{"formula": "Nb₃Te₄", "sg": "P6₃/m", "case": "point defect Ag_Nb, substitution level 1/12", "xc": "DFT-HSE06", "density of states within about 0.4 eV of the Fermi energy [states/eV per atom]": 0.276}
{"formula": "Cr", "sg": "Im-3m", "case": "Be substituting for Cr, 1 in 32", "xc": "DFT-PBEsol", "density of states within about 0.4 eV of the Fermi energy [states/eV per atom]": 0.710}
{"formula": "Mg₂Ir₂Si", "sg": "P4/mbm", "xc": "DFT-HSE06", "density of states within about 0.4 eV of the Fermi energy [states/eV per atom]": 0.306}
{"formula": "MnFeGe", "sg": "P31m", "xc": "DFT-PBEsol", "density of states within about 0.4 eV of the Fermi energy [states/eV per atom]": 0.825, "DOS spin polarization near E_F [%]": -10.27, "max. atomic spin moment m_s [μB]": 2.923}